orthorhombic SnPt₂Ca₂ (100) surface (Immm), 6.7 Å film / r²SCAN (remark: doubtful) / D(E) averaged from about 0.2 eV below to about 0.2 eV above E_F: 0.553 states/eV per atom
rhombohedral Zn₂CsBO₃Cl₂ (R32), point defect Bᵢ⁰, 36-atom cell, from the pure elements / r²SCAN / formation energy E_f: 3.2 eV